{"formula": "InBi2Se4", "sg": "Pbam", "xc": "OFR2", "remark": "doubtful: it includes the strain energy of another functional's geometry", "E_form [eV atom⁻¹]": -0.37}
{"formula": "scandium vanadium oxide (Sc3VO6)", "sg": "R3", "xc": "AM05", "remark": "doubtful: it includes the strain energy of another functional's geometry", "E_form [eV atom⁻¹]": -3.14}
{"formula": "sodium lutetium telluride (NaLuTe2)", "sg": "R-3m", "xc": "HSE06 hybrid DFT", "E_form [eV atom⁻¹]": -1.48}
{"formula": "intermetallic TaVCo3Cu", "sg": "R3m", "xc": "HSE06 hybrid DFT", "remark": "doubtful: the cells may be in different spin or electronic states, so their differences needn't come from the stated change", "E_form [eV atom⁻¹]": 0.44}
{"formula": "rubidium silver holmium fluoride (Rb2AgHoF6)", "sg": "P4/mmm", "xc": "SevenNet-0 (machine-learned potential)", "E_form [eV atom⁻¹]": -2.92}
{"formula": "rhenium cobalt silicide (ReCoSi)", "sg": "P-62m", "xc": "OFR2", "remark": "doubtful: it includes the strain energy of another functional's geometry", "E_form [eV atom⁻¹]": -0.31}
{"formula": "Au3VS3Te", "sg": "R3m", "xc": "OFR2", "E_form [eV atom⁻¹]": -0.29}
{"formula": "La3Zn2N3P2", "sg": "I4/mmm", "xc": "vdW-DF2", "remark": "doubtful: it includes the strain energy of another functional's geometry", "E_form [eV atom⁻¹]": -0.95}
{"formula": "LaFBr2", "sg": "P63/mmc", "xc": "SevenNet-l3i5+D3(BJ) (machine-learned potential)", "E_form [eV atom⁻¹]": -2.96}
{"formula": "In5GaP3As3", "sg": "Cm", "xc": "DFT (PBEsol)", "E_form [eV atom⁻¹]": -0.21}
{"formula": "C10H8Cl2AgI2N2", "sg": "P-1", "xc": "DFT (PBEsol)", "remark": "doubtful: it includes the strain energy of another functional's geometry", "E_form [eV atom⁻¹]": -0.04}
{"formula": "α-Sr2VO4", "sg": "I4/mmm", "xc": "DFT (PBEsol)", "E_form [eV atom⁻¹]": -2.89}
{"formula": "Al5BN5P", "sg": "Cm", "xc": "PET-MAD-S 1.6 (machine-learned potential)", "E_form [eV atom⁻¹]": -1.05}
{"formula": "Pr2Hf2O5S2", "sg": "I4/mmm", "xc": "r2SCAN meta-GGA", "remark": "doubtful: it includes the strain energy of another functional's geometry", "E_form [eV atom⁻¹]": -3.53}
{"formula": "Ru2CoAl2", "sg": "I4/mmm", "xc": "HSE06 hybrid DFT", "E_form [eV atom⁻¹]": -0.52}
{"formula": "ZnGe2O5", "sg": "C2/c", "xc": "DFT (PBEsol)", "E_form [eV atom⁻¹]": -1.63}
{"formula": "TiSn3S4Se4", "sg": "Pm", "xc": "rev-vdW-DF2", "E_form [eV atom⁻¹]": -0.60}
{"formula": "Y4Ir7Ge6", "sg": "Im-3m", "xc": "DFT-LDA", "remark": "doubtful: it includes the strain energy of another functional's geometry", "E_form [eV atom⁻¹]": -0.90}
{"formula": "SrNbPSe2", "sg": "P4/mmm", "xc": "DFT (PBEsol)", "E_form [eV atom⁻¹]": -0.86}
{"formula": "La3Rh4Si4", "sg": "Immm", "xc": "r2SCAN meta-GGA", "E_form [eV atom⁻¹]": -1.09}
{"formula": "intermetallic Na6HgSn2", "sg": "C2/m", "xc": "DFT (PBEsol)", "E_form [eV atom⁻¹]": -0.21}
{"formula": "C4H6N2Se2Ge", "sg": "Pmmn", "xc": "r2SCAN meta-GGA", "remark": "doubtful: it includes the strain energy of another functional's geometry", "E_form [eV atom⁻¹]": 0.01}
{"formula": "intermetallic Pd3Sn", "sg": "P63/mmc", "xc": "DFT (PBEsol)", "E_form [eV atom⁻¹]": -0.51}
{"formula": "WPt6Sn", "sg": "P4/mmm", "xc": "HSE06 hybrid DFT", "E_form [eV atom⁻¹]": -0.34}